Calculated properties

Calculations on the complex formed by O on the N site and interstitial H in beta-Si₃N₄ with PBE0 (remark: the host may rearrange around O_N(-1)) yield a binding energy Eb ((O_N-Hᵢ) (q = -2) formed from O_N (q = -1) + Hᵢ (q = -1), positive if bound) of -0.09 eV.

With r2SCAN+rVV10, we obtain for the (1 1 2) surface of PaCl₄ (I4₁/amd) (Cl termination above Cl and Pa) a surface formation energy of 0.22 J/m^2.

With r²SCAN, we obtain for the (0 1 0) surface of thortveitite-type Ca₂As₂O₇ (C2/m) (Ca termination above 2 O, from the bulk band edges) an electron affinity (EA) of 1.78 eV.

Calculations on N on the O site in ZrCaSi₂O₇ (C2) (2b (0, 0.23, 0.5)) with r2SCAN with HSE06 band edges yield a no. of unpaired electrons for defect charge +1 of 2, a no. of unpaired electrons for defect charge 0 of 1 and a no. of unpaired electrons for defect charge -1 of 0.00.

Calculations on a single silicon impurity atom in AlNi₂Er₂ (Immm) with r²SCAN (remark: it replaces Al) yield a dissolution enthalpy under solute-saturated conditions of 0.09 eV and a volume difference relative to the pure host of -5.0 Å³ per solute atom.

Calculations on the (1 0 1) surface of orthorhombic PtGe (Ge termination above Ge and 2 Pt) with r²SCAN yield a surface formation energy of 1.16 J/m^2.

Calculations on the complex formed by Mg on the Zn site and Mg on the Zn site in wurtzite ZnO (P6₃mc) with HSE (remark: shallow levels aren't counted) yield a lowest-energy charge state throughout the bandgap of 0 e.

Calculations on a Cd vacancy in chalcopyrite SnCdAs₂ (I-42d) (defect formation energy minimized over growth conditions) with r2SCAN+rVV10 with HSE06 band edges yield a formation energy at the VBM for charge state +2 of 2.12 eV, a formation energy at the VBM for charge state 0 of 1.97 eV, a formation energy at the VBM for charge state -1 of 1.99 eV and a formation energy at the VBM for charge state -2 of 2.08 eV.

Calculations on the (100) surface of ZrMnP (Pnma) (ending in Zr over Mn) with r²SCAN yield an E_vac − EF of 3.32 eV.

With HSE, we obtain for the (010) surface of Ge2TeSe (Pmc21) (ending in GeTe over GeSe, from the bulk band edges) an electron affinity (EA) of 4.25 eV.

Calculations on the (101) surface of SrTiPt2Al (I-4m2) (ending in Ti over Pt) with r²SCAN yield an E_vac − EF of 3.49 eV.

With r2SCAN+U, we obtain for the (10-12) surface of CoAs₂O₆ (P-31m) (O termination above As) a calculated band gap at the surface of 2.56 eV.

With r2SCAN+rVV10, we obtain for Ba2Al (I4/mmm) a dNN(Ba–Al) of 3.53 Å.

Calculations on geikielite (TiMgO₃) with r²SCAN yield a calculated smallest direct band-gap energy Eg,dir of 4.07 eV. As measured, TiMgO3 (R-3) has a band gap of 3.7 eV (geikielite).

Calculations on a B vacancy in Ba₈Al₁₀O₄₁B₁₂ (P-1) (crystallographic site 2i, (x, y, z) = (0.07, 0.43, 0.33)) with HSE yield a transition level (1-/1+) above Ev of 2.61 eV, a transition level (1-/1+) below Ec of 3.64 eV, a double acceptor level (2-/1-) above Ev of 3.40 eV, a double acceptor level (2-/1-) below Ec of 2.84 eV, a triple acceptor level (3-/2-) above Ev of 3.81 eV and a triple acceptor level (3-/2-) below Ec of 2.44 eV.

Calculations on interstitial H in ZnTmCsTe₃ (Cmcm) with r2SCAN+rVV10 with HSE06 band edges (remark: further charges may be stable; 4f levels left out) yield a transition level (1-/1+) above Ev of 0.89 eV and a transition level (1-/1+) below Ec of 1.19 eV.